HSE predicts that ordered Ga<sub>0.5</sub>Al<sub>0.5</sub>F<sub>3</sub> in Fm-3m has a calculated energy band gap of 8.5 eV.
r²SCAN gives CsGaTeSe in C2/c a calculated energy band gap of 2.4 eV.
HSE predicts that SnAlGaMgN<sub>4</sub> in I-4 has a calculated energy band gap of 2.9 eV.
HSE predicts that Cs<sub>2</sub>H<sub>3</sub>N in Pnna has a calculated energy band gap of 3.5 eV.
HSE predicts that Sr2AlAsO6 in Fm-3m has a calculated energy band gap of 3.3 eV.
HSE predicts that ordered Hf<sub>0.5</sub>Zr<sub>0.5</sub>O<sub>2</sub> in P-1 has a calculated energy band gap of 5.4 eV.
r2SCAN+rVV10 gives Hf<sub>2</sub>InGeTe<sub>2</sub> in P-3m1 a calculated energy band gap of 0.0 eV.
DD-r2SCANH with spin-orbit coupling gives Cd<sub>3</sub>BO<sub>3</sub>N in R3m a calculated energy band gap of 1.9 eV.
DD-RSH-CAM with spin-orbit coupling predicts that ZnBeO2 in Pna21 has a calculated energy band gap of 6.5 eV.
r²SCAN predicts that Pd<sub>3</sub>Ni<sub>3</sub>Mo<sub>2</sub>W in Pbcm has a calculated energy band gap of 0.0 eV.
HSEsol gives In<sub>15</sub>CuTe<sub>8</sub>S<sub>16</sub> in Cm a calculated energy band gap of 0.8 eV.
HSE gives GdY7Si8O28 in P1 a calculated energy band gap of 7.0 eV.
HSE gives Be<sub>3</sub>MgTe<sub>4</sub> in I-42m a calculated energy band gap of 2.7 eV.
HSE06+D3 gives ScSbS<sub>3</sub> in Pnma a calculated energy band gap of 2.0 eV.
HSE06 with spin-orbit coupling predicts that CuLuS<sub>2</sub> in P3m1 has a calculated energy band gap of 2.4 eV.
DD-r2SCANH with spin-orbit coupling gives Ba8Ga4HfTiTe2O24 in R-3m a calculated energy band gap of 4.5 eV.
r²SCAN predicts that Fe<sub>2</sub>Mn<sub>3</sub>Ge<sub>3</sub> in P6<sub>3</sub>/mcm has a calculated energy band gap of 0.0 eV.
r2SCAN+rVV10 predicts that ordered Ge<sub>0.75</sub>Si<sub>0.25</sub> in P3m1 has a calculated energy band gap of 0.3 eV.
optB86b-vdW predicts that Sb<sub>18</sub>IF<sub>53</sub> in P1 has a calculated energy band gap of 3.5 eV.
r2SCAN+rVV10 predicts that Mo<sub>3</sub>CaS<sub>4</sub> in P-1 has a calculated energy band gap of 1.3 eV.
HSE predicts that Cs3BiO3 in I-43m has a calculated energy band gap of 3.9 eV.
HSE gives In<sub>15</sub>BiLa<sub>15</sub>TlO<sub>48</sub> in P1 a calculated energy band gap of 2.1 eV.
HSE predicts that W<sub>2</sub>Mg<sub>2</sub>Li<sub>2</sub>O<sub>9</sub> in P-3c1 has a calculated energy band gap of 5.2 eV.
r²SCAN predicts that Sc2RuTe2 in I-42d has a calculated energy band gap of 0.0 eV.